Relaxed structures from a DFT study of interstitial K in HfZrO4 (P21)

They can include metastable forms and reference structures, such as a clean host or a free molecule. Learned potentials proposed many of the starting structures, and made any amorphous part.

A periodic cell (Hf16KO64Zr16, charge +1), relaxed in r2SCAN with forces of up to 0.15 eV/Å left:
97
Lattice="-0.0046 0 10.5321 10.0993 0 5.2652 -0.0023 10.1551 5.266" pbc="T T T"
O 1.984 0.364 2.139
Zr 1.182 2.436 2.508
O 5.205 1.286 3.844
O 0.142 1.301 3.898
O 0.196 6.383 3.887
O 0.194 3.839 4.086
O 2.808 0.814 4.553
O 2.876 5.815 4.655
Hf 3.854 2.54 5.132
Hf 6.257 0.033 5.398
Hf 1.146 0.06 5.441
Hf 1.151 5.128 5.46
O 2.167 8.319 5.935
O 2.199 3.332 5.979
O 7.302 3.315 6.027
O 4.846 1.255 6.393
O 9.757 1.31 6.545
O 4.836 6.361 6.508
O 4.882 3.799 6.79
O 7.174 0.712 7.167
O 2.145 0.799 7.189
O 2.13 5.805 7.224
O 7.193 5.802 7.261
Zr 1.129 2.611 7.723
Zr 1.209 7.728 7.707
Zr 6.245 2.529 7.765
Zr 6.212 7.626 7.782
Zr 8.888 0.041 8.053
Zr 3.833 5.086 8.058
Zr 8.92 5.097 8.115
Zr 3.85 10.147 8.089
O 7.935 3.287 8.627
O 2.933 8.313 8.631
O 7.941 8.36 8.618
O 2.825 3.254 8.675
O 5.173 1.111 8.941
O 0.173 1.345 9.147
O 0.085 6.497 9.117
O 5.183 6.301 9.165
O 0.21 3.929 9.343
O 5.249 8.892 9.318
O 0.185 8.953 9.336
O 5.182 3.69 9.485
O 2.896 0.265 9.696
O 7.844 0.792 9.806
O 2.658 5.966 9.788
O 7.921 5.831 9.862
Hf 3.769 2.015 10.072
Hf 8.933 2.58 10.37
Hf 3.87 7.618 10.361
Hf 8.948 7.664 10.372
Hf 0.878 5.372 10.634
Hf 6.264 5.015 10.744
Hf 1.151 0.099 10.771
O 1.994 2.192 11.092
K 3.245 4.207 11.159
O 7.283 8.409 11.231
O 7.307 3.281 11.268
O 2.28 8.517 11.306
O 4.824 1.315 11.667
O 9.881 1.325 11.751
O 4.792 6.325 11.752
O 9.909 6.409 11.752
O 4.932 8.839 11.848
O 9.901 3.873 11.941
O 9.893 8.938 11.905
O 5.208 3.995 12.3
O 7.202 0.683 12.431
O 2.069 5.814 12.415
O 7.239 5.882 12.44
Zr 1.165 7.644 13.025
Zr 6.249 7.64 12.983
Zr 6.309 2.521 13.088
Zr 3.789 9.954 13.111
Zr 8.924 0.039 13.345
Zr 8.888 5.161 13.315
Zr 3.937 5.202 13.536
O 2.89 3.289 13.733
O 2.99 8.077 13.787
O 7.956 3.335 13.922
O 7.912 8.375 13.887
O 5.327 6.373 14.486
O 5.255 8.857 14.567
O 0.215 8.952 14.594
O 5.181 3.843 14.787
O 7.874 0.851 15.053
O 7.927 5.842 15.15
Hf 8.858 7.742 15.623
Hf 8.968 2.609 15.653
Hf 3.89 7.667 15.669
Hf 6.256 5.098 16.045
Hf 6.224 10.134 15.955
O 7.191 8.367 16.523
O 9.766 6.486 17.054
O 10.073 3.89 17.18
O 4.843 8.911 17.204
O 9.918 8.951 17.185

A periodic cell (Hf16KO64Zr16, charge -1), relaxed in r2SCAN with forces of up to 0.50 eV/Å left:
97
Lattice="-0.0046 0 10.5321 10.0993 0 5.2652 -0.0023 10.1551 5.266" pbc="T T T"
O 1.973 0.365 2.154
Zr 1.176 2.426 2.48
Zr 3.868 0.037 2.785
O 0.167 1.302 3.889
O 5.215 1.311 3.857
O 0.195 6.375 3.881
O 0.211 3.831 4.096
O 2.843 0.766 4.604
O 2.877 5.786 4.678
Hf 3.878 2.547 5.117
Hf 6.238 0.05 5.41
Hf 1.141 5.103 5.498
O 2.1 8.235 5.942
O 2.223 3.252 6.002
O 7.305 3.344 6.024
O 4.879 1.325 6.423
O 9.761 1.302 6.548
O 4.837 6.426 6.495
O 4.865 3.852 6.796
O 1.987 0.475 7.216
O 7.181 0.73 7.166
O 2.121 5.819 7.227
O 7.19 5.808 7.264
Zr 1.2 7.712 7.716
Zr 1.343 2.412 7.76
Zr 6.239 2.574 7.76
Zr 6.214 7.66 7.758
Zr 8.877 0.045 8.056
Zr 8.933 5.091 8.104
Zr 3.831 5.159 8.093
O 7.961 3.273 8.623
O 2.959 8.32 8.58
O 7.953 8.353 8.606
O 2.704 3.564 8.807
O 5.362 1.16 9.075
O 0.076 6.459 9.102
O 0.183 1.309 9.162
O 5.211 6.358 9.184
O 0.158 8.925 9.301
O 5.264 8.94 9.277
O 5.175 3.749 9.447
O 0.129 3.922 9.391
O 7.919 0.748 9.845
O 2.691 6.012 9.824
Hf 3.705 2.063 9.885
O 7.929 5.827 9.853
O 3.07 0.052 9.954
Hf 8.964 2.572 10.399
Hf 3.87 7.676 10.355
Hf 8.95 7.665 10.36
Hf 0.906 5.356 10.605
Hf 6.199 0.041 10.693
Hf 1.122 10.15 10.671
Hf 1.188 0.064 10.769
Hf 6.266 5.052 10.751
O 1.975 2.15 11.025
O 7.314 3.306 11.247
K 3.255 4.16 11.198
O 2.143 8.345 11.188
O 7.258 8.412 11.207
O 9.892 1.301 11.743
O 4.821 1.355 11.685
O 9.896 6.394 11.741
O 4.788 6.377 11.752
O 4.875 8.923 11.83
O 0 3.874 11.933
O 9.881 8.933 11.893
O 9.946 3.842 11.961
O 5.232 4.061 12.313
O 7.208 0.703 12.433
O 2.066 5.777 12.448
O 7.246 5.91 12.437
Zr 1.175 7.653 12.991
Zr 6.208 7.679 12.959
Zr 6.266 2.535 13.05
Zr 8.937 0.04 13.323
Zr 8.895 5.1 13.294
Zr 3.815 10.108 13.261
Zr 3.905 5.24 13.544
O 2.904 3.248 13.727
O 2.982 8.05 13.762
O 7.924 3.305 13.908
O 7.905 8.369 13.858
O 5.298 6.4 14.476
O 5.288 8.875 14.537
O 0.221 8.939 14.577
O 5.177 3.867 14.784
O 7.879 0.825 15.055
O 7.893 5.844 15.133
Hf 8.954 2.591 15.645
Hf 3.859 7.74 15.638
Hf 8.822 7.716 15.602
Hf 6.23 5.136 16.041
O 7.172 8.361 16.507
O 9.773 6.446 17.023
O 4.839 8.945 17.179
O 9.849 8.92 17.152

A periodic cell (Hf16KO64Zr16, charge -1, atomic moments summing to 1.7 μB), relaxed in r2SCAN with forces of up to 0.18 eV/Å left:
97
Lattice="-0.0046 0 10.5321 10.0993 0 5.2652 -0.0023 10.1551 5.266" pbc="T T T"
O 2.168 0.583 1.872
Zr 1.205 2.317 2.44
O 2.983 3.155 3.273
O 0.097 1.227 3.837
O 5.223 1.239 3.867
O 0.143 6.391 3.886
O 0.11 3.77 4.156
O 2.761 0.815 4.497
O 2.853 5.81 4.512
O 7.863 0.723 4.567
Hf 3.854 2.559 5.038
Hf 1.119 0.047 5.407
Hf 1.142 5.092 5.507
O 2.204 3.307 5.956
O 7.241 3.27 5.979
O 2.182 8.297 5.969
O 9.919 1.191 6.413
O 4.824 1.261 6.436
O 4.834 6.335 6.451
O 4.862 3.803 6.632
O 7.181 0.696 7.185
O 2.151 0.765 7.157
O 2.148 5.794 7.184
O 7.209 5.823 7.159
Zr 1.187 2.525 7.718
Zr 6.193 2.523 7.703
Zr 1.176 7.639 7.736
Zr 6.192 7.622 7.752
Zr 3.879 5.086 8.017
Zr 3.849 0.03 8.06
Zr 8.844 5.024 8.071
Zr 3.868 10.1 8.111
O 7.869 3.238 8.63
O 2.863 3.275 8.606
O 2.879 8.281 8.65
O 7.89 8.34 8.617
O 0.158 1.255 9.102
O 5.21 1.269 9.121
O 0.169 6.322 9.076
O 5.205 6.317 9.092
O 0.162 3.756 9.292
O 5.237 3.796 9.286
O 0.183 8.867 9.322
O 5.209 8.854 9.364
O 7.857 0.705 9.818
O 2.81 0.83 9.818
O 2.826 5.757 9.762
O 7.887 5.836 9.813
Hf 8.936 7.611 10.34
Hf 8.887 2.506 10.361
Hf 3.87 2.559 10.359
Hf 1.123 5.009 10.49
Hf 3.747 7.49 10.508
Hf 6.265 5.038 10.637
Hf 6.179 10.124 10.688
O 2.213 3.349 11.239
O 2.172 8.574 11.185
O 7.265 3.27 11.251
O 7.275 8.39 11.256
O 5.104 6.358 11.642
O 4.83 1.257 11.724
O 9.868 1.28 11.729
O 9.871 6.342 11.744
O 4.892 3.785 11.865
O 9.914 8.859 11.918
O 9.924 3.801 11.961
O 4.839 8.866 11.974
O 2.789 6.483 12.2
O 7.175 0.686 12.445
O 7.242 5.763 12.46
Zr 1.221 7.755 12.941
Zr 6.215 2.513 12.994
Zr 6.261 7.639 12.969
K 1.473 4.933 13.188
Zr 8.883 0.001 13.329
Zr 4.096 5.125 13.265
Zr 8.883 5.056 13.302
Zr 8.87 10.098 13.302
O 7.934 3.19 13.866
O 7.963 8.276 13.889
O 2.807 8.519 14.003
O 5.314 6.385 14.426
O 5.311 3.798 14.576
O 0.13 8.907 14.585
O 5.232 8.891 14.583
O 7.949 5.752 15.132
Hf 8.898 2.5 15.633
Hf 3.856 7.6 15.601
Hf 8.929 7.584 15.655
Hf 1.188 10.096 15.898
Hf 6.233 5.08 15.971
Hf 6.192 10.128 15.964
O 7.218 8.324 16.478
O 10.08 6.312 16.949
O 9.815 8.89 17.149
O 9.869 3.717 17.155
O 4.831 8.865 17.196

A periodic cell (Hf16KO64Zr16, charge -3, atomic moments summing to 1.6 μB), relaxed in r2SCAN with forces of up to 0.14 eV/Å left:
97
Lattice="-0.0046 0 10.5321 10.0993 0 5.2652 -0.0023 10.1551 5.266" pbc="T T T"
O 2.224 0.775 1.923
Zr 1.186 2.591 2.478
Zr 3.935 0.138 2.826
O 2.921 3.222 3.328
O 0.198 1.27 3.808
O 5.265 1.351 3.924
O 0.18 6.374 3.896
O 0.227 3.846 4.053
O 2.874 0.775 4.623
O 7.858 0.754 4.586
O 2.904 5.685 4.607
Hf 3.89 2.612 5.108
Hf 1.187 0.028 5.437
Hf 6.214 0.036 5.462
Hf 1.165 5.145 5.456
O 2.119 3.211 5.88
O 7.232 3.294 5.946
Hf 1.286 9.549 5.928
O 2.055 7.679 6.011
O 9.961 1.194 6.405
O 4.845 1.3 6.481
O 4.851 6.448 6.484
O 4.799 3.844 6.602
O 7.213 0.666 7.199
O 7.19 5.827 7.195
O 2.014 5.42 7.316
O 2.137 0.735 7.403
Zr 1.123 2.697 7.593
Zr 6.22 2.537 7.656
Zr 6.196 7.659 7.739
Zr 1.319 7.383 7.988
Zr 8.878 5.081 8.086
Zr 3.886 5.028 8.216
O 8.072 3.162 8.502
O 7.937 8.312 8.639
O 2.951 8.505 8.602
O 2.954 3.2 8.654
O 5.657 3.893 9.019
O 5.102 1.312 9.174
O -0.001 6.337 9.214
O 5.202 6.472 9.191
O 0.259 3.825 9.332
O 5.274 8.981 9.325
O 0.174 8.899 9.426
O 2.54 6.25 9.671
O 7.858 0.749 9.824
O 7.897 5.788 9.811
K 1.851 1.602 10.027
Hf 8.887 2.563 10.315
Hf 4.219 2.999 10.375
Hf 8.873 7.576 10.394
Hf 3.872 7.742 10.359
Hf 6.146 0.087 10.713
Hf 1.158 5.126 10.724
Hf 6.072 5.121 10.679
O 7.198 3.233 11.196
O 7.178 8.341 11.219
O 2.349 3.506 11.314
O 2.207 8.471 11.284
O 9.946 1.299 11.606
O 4.867 1.408 11.775
O 9.848 6.298 11.779
O 4.733 6.447 11.766
O 9.796 3.824 11.876
O 4.858 8.951 11.937
O 9.728 8.723 12.023
O 4.989 3.939 12.13
O 7.161 5.828 12.448
O 7.196 0.746 12.465
O 2.068 5.811 12.463
Zr 1.15 7.641 13.027
Zr 6.221 7.638 13.001
Zr 6.262 2.61 13.054
Zr 8.87 -0.001 13.307
Zr 8.84 5.136 13.33
Zr 3.807 5.163 13.339
Zr 3.858 10.06 13.383
Zr 8.913 10.147 13.351
O 3.024 7.986 13.698
O 7.92 3.347 13.919
O 7.925 8.326 13.909
O 9.955 1.486 14.089
O 5.21 6.389 14.425
O 5.372 8.904 14.549
O 5.241 3.864 14.622
O 0.215 8.926 14.703
O 7.799 5.875 15.118
O 3.06 9.733 15.354
Hf 8.908 2.514 15.618
Hf 3.867 7.677 15.586
Hf 8.858 7.648 15.667
Hf 6.139 5.133 15.99
O 7.236 8.448 16.551
O 9.86 6.381 17.043
O 9.928 3.802 17.151
O 9.912 8.917 17.244
O 4.856 8.971 17.215

A periodic cell (Hf16KO64Zr16, charge -2, atomic moments summing to 0.8 μB), relaxed in r2SCAN with forces of up to 0.38 eV/Å left:
97
Lattice="-0.0046 0 10.5321 10.0993 0 5.2652 -0.0023 10.1551 5.266" pbc="T T T"
O 2.108 0.659 1.979
Zr 1.215 2.546 2.422
Zr 3.885 0.119 2.759
O 2.934 3.23 3.311
O 0.209 1.26 3.864
O 5.251 1.307 3.874
O 0.19 6.335 3.851
O 0.222 3.805 4.037
O 7.918 0.752 4.538
O 2.875 0.752 4.608
O 2.849 5.82 4.625
Hf 3.886 2.542 5.136
Hf 6.256 0.038 5.441
Hf 1.139 5.078 5.44
O 2.21 3.243 5.982
O 7.259 3.283 5.993
O 2.153 8.262 6.025
O 4.907 1.311 6.444
O 9.849 1.255 6.507
O 4.855 6.421 6.473
O 4.849 3.832 6.718
O 2.135 5.77 7.129
O 2.019 0.563 7.196
O 7.234 0.714 7.183
O 7.163 5.774 7.26
Zr 1.315 2.449 7.756
Zr 6.223 2.56 7.754
Zr 6.213 7.654 7.753
Zr 1.304 7.522 7.858
Zr 3.808 0.028 8.042
Zr 3.868 5.153 8.008
Zr 8.908 5.076 8.07
O 7.964 3.25 8.621
O 7.955 8.308 8.609
O 2.93 8.522 8.593
O 2.679 3.64 8.75
O 5.355 1.17 9.13
O 0.005 6.334 9.083
O 0.224 1.246 9.182
O 5.17 6.353 9.22
O 5.266 3.726 9.334
O 0.105 3.803 9.32
O 5.299 8.946 9.281
O 0.184 8.848 9.359
O 2.47 6.31 9.618
O 7.942 5.822 9.843
O 7.937 0.723 9.853
Hf 3.702 2.21 9.945
O 2.918 0.319 9.963
Hf 3.883 7.777 10.325
Hf 8.988 2.526 10.356
Hf 8.949 7.623 10.389
Hf 0.935 5.142 10.606
Hf 6.208 0.026 10.698
Hf 1.152 10.143 10.681
K 3.584 4.694 10.804
Hf 6.341 5.044 10.754
O 2.053 2.916 11.121
O 7.353 3.302 11.244
O 7.273 8.4 11.229
O 2.209 8.406 11.259
O 9.88 1.262 11.746
O 4.85 1.375 11.683
O 9.902 6.335 11.719
O 4.822 6.461 11.761
O 9.945 3.802 11.913
O 4.88 8.966 11.864
O 9.921 8.855 11.98
O 5.222 4.025 12.248
O 2.08 5.694 12.399
O 7.245 5.899 12.429
O 7.211 0.67 12.452
Zr 6.255 2.523 13.033
Zr 1.194 7.587 12.965
Zr 6.172 7.673 12.98
Zr 8.88 5.037 13.268
Zr 8.919 10.151 13.341
Zr 3.898 5.128 13.502
O 2.898 8.175 13.842
O 7.916 3.246 13.9
O 7.891 8.354 13.89
O 5.279 6.382 14.457
O 0.195 8.867 14.611
O 5.231 8.884 14.573
O 5.218 3.829 14.738
O 7.86 5.799 15.118
Hf 8.925 2.527 15.643
Hf 8.842 7.639 15.601
Hf 3.85 7.687 15.638
Hf 6.215 5.104 16.007
Hf 1.12 10.086 16.057
O 7.197 8.337 16.515
O 9.811 6.366 16.983
O 9.89 3.828 17.174
O 9.887 8.865 17.192
O 4.844 8.952 17.188
Zr 8.949 10.153 18.591

A periodic cell (Hf16KO64Zr16, atomic moments summing to 0.8 μB), relaxed in r2SCAN with forces of up to 0.44 eV/Å left:
97
Lattice="-0.0046 0 10.5321 10.0993 0 5.2652 -0.0023 10.1551 5.266" pbc="T T T"
O 1.982 0.362 2.147
Zr 1.18 2.432 2.482
Zr 3.864 0.018 2.802
O 0.175 1.31 3.898
O 5.214 1.298 3.858
O 0.193 6.381 3.886
O 0.191 3.844 4.083
O 2.84 0.782 4.583
O 2.876 5.8 4.662
Hf 3.852 2.545 5.127
Hf 1.15 0.047 5.449
Hf 6.241 0.048 5.415
Hf 1.143 5.128 5.464
O 2.12 8.244 5.948
O 2.183 3.307 5.961
O 7.302 3.329 6.019
O 4.864 1.312 6.43
O 4.828 6.393 6.504
O 9.757 1.308 6.552
O 4.873 3.833 6.781
O 2.096 0.746 7.211
O 7.186 0.722 7.168
O 2.109 5.786 7.235
O 7.183 5.798 7.262
Zr 1.128 2.596 7.719
Zr 1.204 7.719 7.722
Zr 6.24 2.552 7.754
Zr 6.211 7.641 7.769
Zr 8.89 0.043 8.063
Zr 3.831 5.115 8.068
Zr 8.921 5.097 8.109
O 7.95 3.271 8.615
O 2.952 8.306 8.603
O 7.948 8.353 8.614
O 2.784 3.331 8.659
O 5.375 1.113 9.063
O 0.172 1.331 9.148
O 0.08 6.481 9.123
O 5.192 6.327 9.172
O 0.189 3.925 9.347
O 0.183 8.949 9.331
O 5.259 8.916 9.297
O 5.17 3.721 9.45
O 7.927 0.741 9.848
O 2.676 5.964 9.805
O 2.997 0.104 9.869
Hf 3.744 1.984 9.937
O 7.92 5.826 9.855
Hf 8.935 2.571 10.369
Hf 3.87 7.649 10.36
Hf 8.945 7.666 10.371
Hf 0.893 5.369 10.633
Hf 6.222 0.013 10.7
Hf 6.255 5.03 10.74
Hf 1.168 0.074 10.776
O 1.971 2.157 11.036
O 7.296 3.284 11.244
K 3.248 4.142 11.163
O 7.27 8.412 11.219
O 2.209 8.439 11.255
O 4.821 1.342 11.675
O 9.877 1.327 11.752
O 4.785 6.356 11.75
O 9.895 6.403 11.753
O 4.905 8.894 11.838
O 9.897 3.867 11.943
O 9.887 8.936 11.906
O 5.222 4.038 12.306
O 7.203 0.701 12.443
O 2.067 5.787 12.427
O 7.235 5.9 12.432
Zr 1.174 7.652 13.018
Zr 6.224 7.667 12.97
Zr 6.277 2.535 13.069
Zr 3.833 10.052 13.221
Zr 8.923 0.038 13.34
Zr 8.871 5.158 13.314
Zr 3.918 5.223 13.529
O 2.898 3.264 13.72
O 2.989 8.06 13.772
O 7.944 3.325 13.91
O 7.918 8.363 13.871
O 5.31 6.377 14.477
O 5.281 8.849 14.559
O 0.216 8.947 14.591
O 5.172 3.848 14.781
O 7.877 0.837 15.062
O 7.912 5.843 15.143
Hf 8.959 2.597 15.649
Hf 8.848 7.743 15.618
Hf 3.868 7.703 15.651
Hf 6.234 5.115 16.039
O 7.19 8.361 16.526
O 9.77 6.475 17.045
O 10.08 3.885 17.174
O 4.839 8.928 17.187
O 9.899 8.951 17.184

A periodic cell (Hf16KO64Zr16, charge -5), relaxed in r2SCAN with forces of up to 0.39 eV/Å left:
97
Lattice="-0.0046 0 10.5321 10.0993 0 5.2652 -0.0023 10.1551 5.266" pbc="T T T"
O 0.036 1.483 1.084
O 2.401 1.014 1.811
Zr 1.172 2.657 2.432
Zr 4.01 0.083 2.762
O 2.95 3.238 3.276
O 5.288 1.316 3.866
O 0.208 6.458 3.912
O 0.368 1.452 3.975
O 0.176 3.933 3.977
O 2.905 5.584 4.526
O 2.892 0.67 4.56
O 7.909 0.781 4.557
Hf 3.858 2.525 5.03
Hf 6.226 0.054 5.5
Hf 1.167 5.08 5.495
Hf 1.101 0.118 5.572
O 2.109 3.092 5.823
O 7.218 3.329 5.938
O 2.186 8.575 6.084
O 4.983 6.344 6.436
O 4.828 1.288 6.484
O 4.825 3.808 6.551
O 7.307 1.029 7.027
O 2.122 0.71 7.234
O 7.248 5.841 7.177
O 1.748 4.908 7.475
Zr 6.214 2.63 7.71
Zr 1.184 2.727 7.707
Zr 1.72 7.039 7.676
Zr 6.238 7.649 7.756
Zr 3.823 5.096 7.949
Zr 3.882 0.015 8.098
Zr 8.932 5.196 8.111
K 1.114 9.555 8.155
O 2.995 3.077 8.57
O 7.907 3.392 8.599
O 3.12 8.413 8.577
O 7.969 8.354 8.626
O 5.235 1.289 9.085
O 0.187 1.367 9.076
O 5.245 6.4 9.136
O 0.194 6.429 9.222
O 5.235 3.847 9.325
O 0.172 3.874 9.337
O 5.377 8.942 9.351
O 7.789 0.844 9.719
O 2.748 5.994 9.693
O 2.876 0.749 9.814
O 7.897 5.902 9.865
Hf 8.942 2.564 10.257
Hf 3.888 7.702 10.315
Hf 3.86 2.555 10.357
Hf 8.991 7.74 10.406
Hf 1.161 0.102 10.628
Hf 6.225 5.105 10.675
Hf 1.144 5.187 10.685
O 2.101 8.386 11.136
O 7.214 3.249 11.161
O 2.245 3.476 11.16
O 7.261 8.474 11.33
O 4.933 1.302 11.674
O 4.825 6.371 11.687
O 9.667 9.141 11.714
O 9.819 1.344 11.771
O 9.757 3.85 11.812
O 9.907 6.435 11.783
O 4.876 3.817 11.896
O 4.721 8.91 11.871
O 7.199 0.696 12.431
O 2.172 5.842 12.431
O 7.131 5.671 12.454
Zr 6.302 2.59 12.933
Zr 1.187 7.686 13.017
Zr 6.109 7.67 13.06
Zr 8.906 0.091 13.344
Zr 3.895 5.081 13.269
Zr 8.916 5.221 13.316
Zr 8.307 9.713 13.289
O 7.983 3.234 13.828
O 8.015 7.727 13.818
O 2.859 8.27 13.918
O 5.204 6.315 14.408
O 5.281 3.805 14.522
O 0.243 8.97 14.579
O 5.088 8.852 14.691
O 9.669 9.196 14.98
O 7.969 5.632 15.176
Hf 8.921 2.605 15.638
Hf 8.885 7.554 15.712
Hf 3.638 7.397 15.78
Hf 6.213 5.074 15.91
Hf 6.184 10.141 15.892
O 7.235 8.383 16.457
O 9.913 6.413 17.082
O 9.877 3.929 17.173
O 4.923 8.912 17.256
O 9.947 8.953 17.355

A periodic cell (Hf16KO64Zr16, charge -4, atomic moments summing to 0.7 μB), relaxed in r2SCAN with forces of up to 0.21 eV/Å left:
97
Lattice="-0.0046 0 10.5321 10.0993 0 5.2652 -0.0023 10.1551 5.266" pbc="T T T"
O 0.048 1.471 1.074
Zr 1.173 2.652 2.424
Zr 4.013 0.092 2.773
O 2.918 3.289 3.312
O 5.283 1.326 3.867
O 0.206 6.441 3.912
O 0.367 1.454 3.972
O 0.163 3.921 3.986
O 2.89 0.675 4.548
O 7.91 0.785 4.547
O 2.871 5.707 4.624
Hf 3.852 2.521 5.044
Hf 1.115 5.055 5.445
Hf 6.231 0.053 5.49
Hf 1.096 0.113 5.56
O 2.088 3.078 5.811
O 7.224 3.323 5.943
O 2.159 8.481 6.047
O 4.975 6.338 6.439
O 4.829 1.285 6.478
O 4.827 3.802 6.569
O 7.304 1.012 7.025
O 2.125 0.72 7.224
O 7.239 5.844 7.185
O 1.813 4.933 7.4
Zr 6.223 2.614 7.714
Zr 1.185 2.723 7.698
Zr 1.72 7.035 7.731
Zr 6.236 7.648 7.754
Zr 3.853 5.077 7.97
Zr 3.875 0.026 8.075
Zr 8.916 5.192 8.105
K 1.103 9.596 8.105
O 2.977 3.082 8.589
O 7.901 3.387 8.602
O 7.966 8.345 8.623
O 3.08 8.428 8.597
O 5.234 1.285 9.086
O 0.191 1.355 9.071
O 5.25 6.402 9.145
O 0.204 6.421 9.231
O 5.216 3.846 9.341
O 0.188 3.877 9.324
O 5.368 8.946 9.331
O 7.798 0.836 9.711
O 2.742 5.99 9.685
O 2.882 0.725 9.815
O 7.899 5.887 9.873
Hf 8.931 2.551 10.261
Hf 3.894 7.704 10.322
Hf 3.847 2.544 10.376
Hf 8.986 7.727 10.394
Hf 6.204 0.008 10.629
Hf 1.149 0.09 10.596
Hf 6.215 5.101 10.685
Hf 1.143 5.179 10.697
O 7.204 3.242 11.165
O 2.24 3.475 11.172
O 2.112 8.383 11.153
O 7.26 8.466 11.321
O 4.944 1.305 11.68
O 4.812 6.369 11.697
O 9.665 9.13 11.69
O 9.814 1.334 11.768
O 9.757 3.853 11.819
O 9.944 6.429 11.777
O 4.862 3.827 11.927
O 4.737 8.914 11.864
O 2.425 1.027 12.326
O 7.197 0.693 12.43
O 7.13 5.673 12.456
O 2.17 5.837 12.453
Zr 6.297 2.598 12.943
Zr 1.198 7.685 13.015
Zr 6.121 7.657 13.047
Zr 8.905 0.081 13.335
Zr 3.883 5.096 13.31
Zr 8.906 5.224 13.328
Zr 8.317 9.697 13.276
O 7.981 3.249 13.834
O 8.032 7.709 13.811
O 2.88 8.294 13.905
O 5.202 6.328 14.42
O 5.263 3.814 14.542
O 0.243 8.957 14.56
O 5.112 8.854 14.688
O 9.694 9.181 14.964
O 7.972 5.633 15.188
Hf 8.925 2.602 15.631
Hf 8.888 7.556 15.719
Hf 3.755 7.535 15.759
Hf 6.216 5.067 15.92
O 7.228 8.386 16.456
O 9.913 6.408 17.087
O 9.876 3.919 17.177
O 4.885 8.9 17.231
O 9.945 8.942 17.343

A periodic cell (Hf16KO64Zr16, atomic moments summing to 0.8 μB), relaxed in r2SCAN with forces of up to 0.40 eV/Å left:
97
Lattice="-0.0046 0 10.5321 10.0993 0 5.2652 -0.0023 10.1551 5.266" pbc="T T T"
O 2.129 0.707 1.972
Zr 1.191 2.635 2.426
Zr 3.869 0.016 2.785
O 2.942 3.087 3.36
O 0.204 1.294 3.845
O 5.201 1.26 3.851
O 0.16 6.422 3.874
O 0.209 3.863 4.017
O 7.826 0.829 4.541
O 2.86 0.629 4.558
Hf 3.778 2.445 5.172
Hf 1.1 0.018 5.317
Hf 1.104 5.151 5.439
O 2.189 3.444 5.914
O 2.171 8.375 5.916
O 7.239 3.281 5.957
O 4.978 1.285 6.443
O 9.838 1.297 6.486
O 4.808 6.327 6.457
O 4.854 3.8 6.69
O 2.469 1.066 6.989
O 7.202 0.687 7.212
O 2.146 5.811 7.157
O 7.199 5.786 7.181
Zr 1.176 2.634 7.659
Zr 6.279 2.59 7.707
Zr 6.18 7.613 7.712
Zr 1.184 7.624 7.754
Zr 4.067 0.075 8.031
Zr 8.92 5.124 8.027
Zr 8.892 0.01 8.074
Zr 3.853 5.083 8.059
O 2.862 3.309 8.613
O 7.979 3.257 8.593
O 2.893 8.308 8.611
O 7.848 8.311 8.614
O 0.168 1.312 9.066
O 5.282 1.308 9.136
O 5.21 6.342 9.13
O 0.163 6.35 9.122
O 0.142 3.817 9.233
O 5.235 3.81 9.31
O 0.218 8.872 9.335
O 5.235 8.889 9.309
O 2.85 0.65 9.754
O 7.881 5.778 9.814
O 7.929 0.752 9.871
O 2.821 5.813 9.859
Hf 3.849 2.498 10.323
Hf 8.932 2.577 10.351
Hf 3.862 7.627 10.361
Hf 8.849 7.602 10.407
Hf 1.118 4.987 10.579
Hf 6.25 0.003 10.709
Hf 6.193 5.061 10.679
Hf 6.227 10.153 10.669
Hf 1.127 0.06 10.841
O 2.062 3.014 11.073
O 7.228 3.256 11.217
O 2.18 8.239 11.329
O 7.233 8.378 11.269
O 4.821 1.25 11.707
O 10.016 1.336 11.697
O 4.821 6.337 11.73
O 9.856 6.388 11.761
O 4.837 3.769 11.891
O 9.864 3.864 11.879
O 4.879 8.902 11.9
O 9.954 8.909 12.078
O 2.066 5.077 12.435
O 7.158 5.789 12.443
O 7.148 0.712 12.471
Zr 6.196 2.536 13.008
Zr 6.213 7.619 13.024
Zr 1.721 6.926 13.072
Zr 8.861 5.123 13.33
K 1.349 9.542 13.329
Zr 3.938 4.983 13.356
O 3.161 8.268 13.827
O 7.885 3.285 13.854
O 7.946 8.295 13.9
O 5.253 6.347 14.448
O 5.212 3.788 14.636
O 5.335 8.936 14.581
O 2.689 5.947 14.936
O 7.911 5.786 15.127
Hf 8.905 2.548 15.584
Hf 3.902 7.668 15.626
Hf 8.948 7.632 15.686
Hf 6.206 5.072 15.965
O 7.176 8.312 16.489
O 10.047 6.343 17.003
O 9.831 3.815 17.11
O 9.68 9.017 17.056
O 4.829 8.886 17.176
Zr 8.778 10.115 18.617
O 9.923 9.082 20.188
